Q: What does a dielectric-dependent hybrid+SOC give for the AgTaO$_{3}$/PbGeO$_{3}$ heterojunction, (001) orientation, at the in-plane lattice constant of PbGeO$_{3}$?
A: The barrier height for holes going from AgTaO$_{3}$ to PbGeO$_{3}$ is 0.0387 eV, the calculated bandgap of AgTaO$_{3}$ is 2.99 eV and the calculated bandgap of PbGeO$_{3}$ is 0.824 eV.

Q: What does a dielectric-dependent hybrid+SOC give for the β-Al$_{1.25}$Ga$_{0.75}$O$_{3}$/β-Al$_{1.5}$In$_{0.25}$Ga$_{0.25}$O$_{3}$ heterojunction, (010) orientation, at the in-plane lattice constant of β-Al$_{0.5}$Ga$_{1.5}$O$_{3}$ (remark: this method failed a lab check: barrier for holes)?
A: The barrier height for holes going from β-Al$_{1.25}$Ga$_{0.75}$O$_{3}$ to β-Al$_{1.5}$In$_{0.25}$Ga$_{0.25}$O$_{3}$ is 0.122 eV.

Q: What does a dielectric-dependent hybrid+SOC give for the β-Al$_{0.25}$In$_{0.25}$Ga$_{1.5}$O$_{3}$/β-Al$_{0.5}$Ga$_{1.5}$O$_{3}$ heterojunction, (001) orientation, at the in-plane lattice constant of β-Ga$_{2}$O$_{3}$ (remark: this method failed a lab check: barrier for holes)?
A: The barrier height for holes going from β-Al$_{0.25}$In$_{0.25}$Ga$_{1.5}$O$_{3}$ to β-Al$_{0.5}$Ga$_{1.5}$O$_{3}$ is 0.00797 eV.

Q: What does a dielectric-dependent hybrid+SOC give for the PbSnO$_{3}$/LaScO$_{3}$ heterojunction, (001) orientation, at the in-plane lattice constant of PbSnO$_{3}$?
A: The barrier height for holes going from PbSnO$_{3}$ to LaScO$_{3}$ is 0.671 eV, the calculated bandgap of PbSnO$_{3}$ is 3.00 eV and the calculated bandgap of LaScO$_{3}$ is 6.15 eV.

Q: What does HSE06+SOC give for the CdS$_{0.25}$Se$_{0.4375}$Te$_{0.3125}$/In$_{0.75}$Al$_{0.25}$As$_{0.75}$Sb$_{0.25}$ heterojunction, (110) orientation, at the in-plane lattice constant of GaSb?
A: The barrier height for holes going from CdS$_{0.25}$Se$_{0.4375}$Te$_{0.3125}$ to In$_{0.75}$Al$_{0.25}$As$_{0.75}$Sb$_{0.25}$ is -0.615 eV, the calculated bandgap of CdS$_{0.25}$Se$_{0.4375}$Te$_{0.3125}$ is 1.17 eV and the calculated bandgap of In$_{0.75}$Al$_{0.25}$As$_{0.75}$Sb$_{0.25}$ is 0.515 eV.

Task: estimate the HSE06+SOC result for Zn0.8125Mg0.1875Se/In0.125Al0.25Ga0.625As on Ge(110).
Answer: barrier height for holes going from Zn$_{0.8125}$Mg$_{0.1875}$Se to In$_{0.125}$Al$_{0.25}$Ga$_{0.625}$As -1.03 eV, calculated bandgap of Zn$_{0.8125}$Mg$_{0.1875}$Se 2.50 eV and calculated bandgap of In$_{0.125}$Al$_{0.25}$Ga$_{0.625}$As 1.50 eV

Task: estimate the a dielectric-dependent hybrid+SOC result for the β-Al$_{1.25}$Ga$_{0.75}$O$_{3}$/β-Al$_{1.5}$Ga$_{0.5}$O$_{3}$ heterojunction, (010) orientation, at the in-plane lattice constant of β-Al$_{1.25}$Ga$_{0.75}$O$_{3}$ (remark: this method failed a lab check: barrier for holes).
Answer: barrier height for holes going from β-Al$_{1.25}$Ga$_{0.75}$O$_{3}$ to β-Al$_{1.5}$Ga$_{0.5}$O$_{3}$ 0.0778 eV

Q: What does HSE06+SOC give for the GaN/In$_{0.1875}$Al$_{0.375}$Ga$_{0.4375}$N heterojunction, (10$\bar{1}$0) orientation, at the in-plane lattice constant of GaN (remark: this method failed a lab check: barrier for holes)?
A: The barrier height for holes going from GaN to In$_{0.1875}$Al$_{0.375}$Ga$_{0.4375}$N is 0.0996 eV.

Q: What does HSE06+SOC give for Ge/GaP0.625Sb0.375 on Ge(110)?
A: The barrier height for holes going from Ge to GaP$_{0.625}$Sb$_{0.375}$ is 0.318 eV and the calculated bandgap of Ge is 0.716 eV.

Task: estimate the HSE06+SOC result for Al0.75Ga0.25N/Al0.5625Ga0.4375N on Al0.75Ga0.25N(0001) (remark: this method failed a lab check: barrier for holes).
Answer: barrier height for holes going from Al$_{0.75}$Ga$_{0.25}$N to Al$_{0.5625}$Ga$_{0.4375}$N -0.141 eV

Task: estimate the HSE06+SOC result for the GaSb/Hg$_{0.4375}$Zn$_{0.1875}$Mg$_{0.375}$Se heterojunction, (110) orientation, at the in-plane lattice constant of GaSb.
Answer: barrier height for holes going from GaSb to Hg$_{0.4375}$Zn$_{0.1875}$Mg$_{0.375}$Se 1.45 eV, calculated bandgap of GaSb 0.593 eV and calculated bandgap of Hg$_{0.4375}$Zn$_{0.1875}$Mg$_{0.375}$Se 1.18 eV

Task: estimate the a dielectric-dependent hybrid+SOC result for β-Al0.75Ga1.25O3/β-Al1.5In0.5O3 on β-Ga2O3(010) (remark: this method failed a lab check: barrier for holes).
Answer: barrier height for holes going from β-Al$_{0.75}$Ga$_{1.25}$O$_{3}$ to β-Al$_{1.5}$In$_{0.5}$O$_{3}$ 0.255 eV

Q: What does a dielectric-dependent hybrid+SOC give for the Sr$_{0.5}$Pb$_{0.5}$HfO$_{3}$/BaZrO$_{3}$ heterojunction, (001) orientation, at the in-plane lattice constant of BaZrO$_{3}$?
A: The barrier height for holes going from Sr$_{0.5}$Pb$_{0.5}$HfO$_{3}$ to BaZrO$_{3}$ is 0.825 eV, the calculated bandgap of Sr$_{0.5}$Pb$_{0.5}$HfO$_{3}$ is 4.47 eV and the calculated bandgap of BaZrO$_{3}$ is 5.16 eV.

Q: What does a dielectric-dependent hybrid+SOC give for La0.5Y0.5InO3/Sr0.5Pb0.5SnO3 on Sr0.5Pb0.5SnO3(001)?
A: The barrier height for holes going from La$_{0.5}$Y$_{0.5}$InO$_{3}$ to Sr$_{0.5}$Pb$_{0.5}$SnO$_{3}$ is -0.286 eV, the calculated bandgap of La$_{0.5}$Y$_{0.5}$InO$_{3}$ is 4.78 eV and the calculated bandgap of Sr$_{0.5}$Pb$_{0.5}$SnO$_{3}$ is 3.29 eV.

Task: estimate the HSE06+SOC result for the In$_{0.75}$Al$_{0.25}$P$_{0.9375}$Sb$_{0.0625}$/Cd$_{0.375}$Mg$_{0.625}$S heterojunction, (110) orientation, at the in-plane lattice constant of In$_{0.75}$Al$_{0.25}$P$_{0.9375}$Sb$_{0.0625}$.
Answer: barrier height for holes going from In$_{0.75}$Al$_{0.25}$P$_{0.9375}$Sb$_{0.0625}$ to Cd$_{0.375}$Mg$_{0.625}$S 1.58 eV, calculated bandgap of In$_{0.75}$Al$_{0.25}$P$_{0.9375}$Sb$_{0.0625}$ 1.64 eV and calculated bandgap of Cd$_{0.375}$Mg$_{0.625}$S 3.23 eV

Q: What does a dielectric-dependent hybrid+SOC give for the Sr$_{0.5}$Pb$_{0.5}$Zr$_{0.75}$Hf$_{0.25}$O$_{3}$/KTa$_{0.5}$Nb$_{0.5}$O$_{3}$ heterojunction, (001) orientation, at the in-plane lattice constant of KTa$_{0.5}$Nb$_{0.5}$O$_{3}$?
A: The barrier height for holes going from Sr$_{0.5}$Pb$_{0.5}$Zr$_{0.75}$Hf$_{0.25}$O$_{3}$ to KTa$_{0.5}$Nb$_{0.5}$O$_{3}$ is 0.923 eV, the calculated bandgap of Sr$_{0.5}$Pb$_{0.5}$Zr$_{0.75}$Hf$_{0.25}$O$_{3}$ is 3.96 eV and the calculated bandgap of KTa$_{0.5}$Nb$_{0.5}$O$_{3}$ is 3.29 eV.

Q: What does a dielectric-dependent hybrid+SOC give for the β-Al$_{0.25}$In$_{0.25}$Ga$_{1.5}$O$_{3}$/β-Al$_{0.25}$Ga$_{1.75}$O$_{3}$ heterojunction, (010) orientation, at the in-plane lattice constant of β-Al$_{0.25}$In$_{0.25}$Ga$_{1.5}$O$_{3}$ (remark: this method failed a lab check: barrier for holes)?
A: The barrier height for holes going from β-Al$_{0.25}$In$_{0.25}$Ga$_{1.5}$O$_{3}$ to β-Al$_{0.25}$Ga$_{1.75}$O$_{3}$ is -0.0342 eV.

Q: What does HSE06+SOC give for the GaN/In$_{0.125}$Al$_{0.8125}$Ga$_{0.0625}$N heterojunction, (10$\bar{1}$0) orientation, at the in-plane lattice constant of GaN (remark: this method failed a lab check: barrier for holes)?
A: The barrier height for holes going from GaN to In$_{0.125}$Al$_{0.8125}$Ga$_{0.0625}$N is 0.395 eV.

Q: What does a dielectric-dependent hybrid+SOC give for the K$_{0.5}$Ag$_{0.5}$NbO$_{3}$/La$_{0.5}$Y$_{0.5}$Al$_{0.5}$Sc$_{0.5}$O$_{3}$ heterojunction, (001) orientation, at the in-plane lattice constant of SrTiO$_{3}$?
A: The barrier height for holes going from K$_{0.5}$Ag$_{0.5}$NbO$_{3}$ to La$_{0.5}$Y$_{0.5}$Al$_{0.5}$Sc$_{0.5}$O$_{3}$ is 0.680 eV, the calculated bandgap of K$_{0.5}$Ag$_{0.5}$NbO$_{3}$ is 2.59 eV and the calculated bandgap of La$_{0.5}$Y$_{0.5}$Al$_{0.5}$Sc$_{0.5}$O$_{3}$ is 6.67 eV.

Task: estimate the HSE06+SOC result for the Si$_{0.09375}$Ge$_{0.90625}$/Cd$_{0.25}$Mg$_{0.75}$S heterojunction, (110) orientation, at the in-plane lattice constant of GaAs.
Answer: barrier height for holes going from Si$_{0.09375}$Ge$_{0.90625}$ to Cd$_{0.25}$Mg$_{0.75}$S 2.88 eV, calculated bandgap of Si$_{0.09375}$Ge$_{0.90625}$ 0.745 eV and calculated bandgap of Cd$_{0.25}$Mg$_{0.75}$S 3.71 eV

Q: What does HSE06+SOC give for the In$_{0.5625}$Ga$_{0.4375}$Sb/In$_{0.5}$Ga$_{0.5}$Sb heterojunction, (001) orientation, at the in-plane lattice constant of In$_{0.0625}$Ga$_{0.9375}$Sb?
A: The barrier height for holes going from In$_{0.5625}$Ga$_{0.4375}$Sb to In$_{0.5}$Ga$_{0.5}$Sb is 0.0222 eV, the calculated bandgap of In$_{0.5625}$Ga$_{0.4375}$Sb is 0.251 eV and the calculated bandgap of In$_{0.5}$Ga$_{0.5}$Sb is 0.320 eV.

Task: estimate the a dielectric-dependent hybrid+SOC result for the β-Al$_{0.5}$Ga$_{1.5}$O$_{3}$/β-Al$_{1.5}$Ga$_{0.5}$O$_{3}$ heterojunction, (001) orientation, at the in-plane lattice constant of β-Al$_{0.5}$Ga$_{1.5}$O$_{3}$ (remark: this method failed a lab check: barrier for holes).
Answer: barrier height for holes going from β-Al$_{0.5}$Ga$_{1.5}$O$_{3}$ to β-Al$_{1.5}$Ga$_{0.5}$O$_{3}$ 0.270 eV

Q: What does a dielectric-dependent hybrid+SOC give for the β-Al$_{1.25}$In$_{0.25}$Ga$_{0.5}$O$_{3}$/β-Ga$_{2}$O$_{3}$ heterojunction, (001) orientation, at the in-plane lattice constant of β-Ga$_{2}$O$_{3}$ (remark: this method failed a lab check: barrier for holes)?
A: The barrier height for holes going from β-Al$_{1.25}$In$_{0.25}$Ga$_{0.5}$O$_{3}$ to β-Ga$_{2}$O$_{3}$ is -0.231 eV.

Task: estimate the a dielectric-dependent hybrid+SOC result for β-Ga2O3/β-AlIn0.5Ga0.5O3 on β-Al0.75In0.25GaO3(001) (remark: this method failed a lab check: barrier for holes).
Answer: barrier height for holes going from β-Ga$_{2}$O$_{3}$ to β-AlIn$_{0.5}$Ga$_{0.5}$O$_{3}$ -0.0647 eV

Q: What does a dielectric-dependent hybrid+SOC give for KTaO3/KTa0.5Nb0.5O3 on NdScO3(001)?
A: The barrier height for holes going from KTaO$_{3}$ to KTa$_{0.5}$Nb$_{0.5}$O$_{3}$ is -0.102 eV, the calculated bandgap of KTaO$_{3}$ is 3.72 eV and the calculated bandgap of KTa$_{0.5}$Nb$_{0.5}$O$_{3}$ is 3.25 eV.

Q: What does HSE06+SOC give for the In$_{0.8125}$Ga$_{0.1875}$P/Cd$_{0.875}$Mg$_{0.125}$S$_{0.8125}$Te$_{0.1875}$ heterojunction, (110) orientation, at the in-plane lattice constant of InP?
A: The barrier height for holes going from In$_{0.8125}$Ga$_{0.1875}$P to Cd$_{0.875}$Mg$_{0.125}$S$_{0.8125}$Te$_{0.1875}$ is 0.515 eV, the calculated bandgap of In$_{0.8125}$Ga$_{0.1875}$P is 1.31 eV and the calculated bandgap of Cd$_{0.875}$Mg$_{0.125}$S$_{0.8125}$Te$_{0.1875}$ is 1.78 eV.

Q: What does a dielectric-dependent hybrid+SOC give for KNbO3/K0.5Ag0.5TaO3 on KNbO3(001)?
A: The barrier height for holes going from KNbO$_{3}$ to K$_{0.5}$Ag$_{0.5}$TaO$_{3}$ is -0.0629 eV, the calculated bandgap of KNbO$_{3}$ is 2.89 eV and the calculated bandgap of K$_{0.5}$Ag$_{0.5}$TaO$_{3}$ is 3.58 eV.

Task: estimate the HSE06+SOC result for the Al$_{0.125}$Ga$_{0.875}$N/In$_{0.1875}$Al$_{0.6875}$Ga$_{0.125}$N heterojunction, (0001) orientation, at the in-plane lattice constant of GaN (remark: this method failed a lab check: barrier for holes).
Answer: barrier height for holes going from Al$_{0.125}$Ga$_{0.875}$N to In$_{0.1875}$Al$_{0.6875}$Ga$_{0.125}$N 0.222 eV

Task: estimate the a dielectric-dependent hybrid+SOC result for β-Al0.5In0.25Ga1.25O3/β-Al0.25Ga1.75O3 on β-AlIn0.5Ga0.5O3(−201) (remark: this method failed a lab check: barrier for holes).
Answer: barrier height for holes going from β-Al$_{0.5}$In$_{0.25}$Ga$_{1.25}$O$_{3}$ to β-Al$_{0.25}$Ga$_{1.75}$O$_{3}$ 0.122 eV

Q: What does a dielectric-dependent hybrid+SOC give for the Ba$_{0.5}$Pb$_{0.5}$SnO$_{3}$/KTaO$_{3}$ heterojunction, (001) orientation, at the in-plane lattice constant of BaTiO$_{3}$?
A: The barrier height for holes going from Ba$_{0.5}$Pb$_{0.5}$SnO$_{3}$ to KTaO$_{3}$ is 0.284 eV, the calculated bandgap of Ba$_{0.5}$Pb$_{0.5}$SnO$_{3}$ is 3.15 eV and the calculated bandgap of KTaO$_{3}$ is 3.77 eV.

Q: What does a dielectric-dependent hybrid+SOC give for the β-Al$_{0.75}$Ga$_{1.25}$O$_{3}$/β-AlGaO$_{3}$ heterojunction, (010) orientation, at the in-plane lattice constant of β-AlGaO$_{3}$ (remark: this method failed a lab check: barrier for holes)?
A: The barrier height for holes going from β-Al$_{0.75}$Ga$_{1.25}$O$_{3}$ to β-AlGaO$_{3}$ is 0.0223 eV.

Q: What does a dielectric-dependent hybrid+SOC give for the PbZrO$_{3}$/LaYO$_{3}$ heterojunction, (001) orientation, at the in-plane lattice constant of LaYO$_{3}$?
A: The barrier height for holes going from PbZrO$_{3}$ to LaYO$_{3}$ is 0.661 eV, the calculated bandgap of PbZrO$_{3}$ is 2.98 eV and the calculated bandgap of LaYO$_{3}$ is 6.86 eV.